CuRhSiS₄ [No. 74], (101) slab, outermost layer a half layer of Si, subsurface Cu, from the bulk band edges / HSE06 hybrid DFT / valence band maximum below the vacuum level: 5.95 eV